Formula	Space group	System	Functional	Direction-averaged hole mass mh (harmonic mean) [m0]	Energy difference ΔE with respect to the unstrained lattice [meV atom⁻¹]	avg. in-plane stress (+ = tension) [GPa]
LiAgC2	P-6m2	-3% biaxial strain in the (0001) plane	r²SCAN	1.227	6.836	-2.148